When the reaction BuCCH → C6H10* (in which its C bonds to the surface's N; BuCCH = 1-hexyne) on bare TiN(100) (1.16 nm² cell) is calculated with r2SCAN+rVV10, the d$_{TS}$(C–N) of the bond formed in the reaction is 1.91 Å and the TS imaginary frequency (lower bound) is 432 cm-1.

When C in an interstitial site of the Σ3 (112)[1$\bar{1}$0] symmetric tilt boundary of CsCl-type RuAl (solute coverage of 1.15 nm⁻²) is calculated with r2SCAN (remark: not checked against measurements), the lowest segregation energy relative to the same kind of site in bulk RuAl (negative if bound) is -1.39 eV.

We ran r2SCAN on HSE06 geometries on a boron dopant on a hafnium site ($\mathrm{B_{Hf}}$) in monoclinic HfO$_{2}$ in P2$_{1}$/c (charge +1, spin 1, about C1 symmetry, nucleus: Hf with 7 O at 2.03 to 2.20 Å, 4.39 Å from the atom with the most spin) (remark: a lower, rearranged state exists; the isotropic part lacks core polarization) and found that its ¹⁷⁷Hf isotropic hyperfine parameter a$_{iso}$ is -11.7 MHz and its ¹⁷⁷Hf dipolar HFC A$_{dip}$ (A∥ = A$_{iso}$ + 2A_dip) is -0.36 MHz.

We ran transition-state theory on optB88-vdW//r2SCAN+rVV10 on the reaction Mo(MeCp)(CO)2(NO) → O* + C8H7MoNO2* (Mo(MeCp)(CO)2(NO) = dicarbonyl(methylcyclopentadienyl)(nitrosyl)molybdenum) at a full inhibitor layer of acetic acid (bound by AcOH → C2H3O2* + ½ H2; 7.4 per nm²), less one molecule per cell, on clean tungsten (110) surface (supercell area 1.48 nm², p$_{gas}$ = 10 Pa) (remark: not checked against measurements; a product has no bond to the surface, and might desorb; its electronic state is in doubt; with estimated vibrations) and found that its log10 of the net turnover frequency in s⁻¹ at 150 °C, neglecting competing reactions is -17.6, its log10 of the net turnover frequency in s⁻¹ at 250 °C, neglecting competing reactions is -15.2 and its log10 of the net turnover frequency in s⁻¹ at 350 °C, neglecting competing reactions is -13.6.